Computed values

| formula | space group | system | theory | remark | result |
|---|---|---|---|---|---|
| CaZn2P2 | P-3m1 | (10-11) face, slab thickness = 9.2 Å | r²SCAN | - | surface energy 1.06 J m-2 |
| Ca2Pd2Au3 | C2/m | (100) surface, 13.4 Å film | vdW-DF3-opt1 | doubtful: it includes the strain energy of another functional's geometry | surface energy 1.06 J m-2 |
| LaPtGa3 | I4mm | (100) face, slab thickness = 8.7 Å | r2SCAN+SOC | doubtful: it includes the strain energy of another functional's geometry | surface energy 1.20 J m-2 |
| ScPdIn2 | C2/m | Pb substituting for In (12-fold site), 1 in 16 | PET-MAD-S 1.6 (machine-learned potential) | - | substitution energy 0.32 eV |
| ZrPd2Cu | Pmmn | (100) face, slab thickness = 9.1 Å | PBEsol | - | surface energy 1.79 J m-2 |
| Zr2W2C3 | R-3m | - | r²SCAN | - | cell volume per atom 12.7 Å^3/atom |
| YAgAl4Ge2 | R-3m | (11-20) face, slab thickness = 10.5 Å | LDA | - | workfunction 4.39 eV |
| wolframite-type NiMoO4 | P2/c | Hf substituting for Mo, 1 in 4 | r2SCAN+rVV10 | not the ground state | M_tot per cell 6 μB; maximum spin magnetic moment on a single atom 1.427 μB |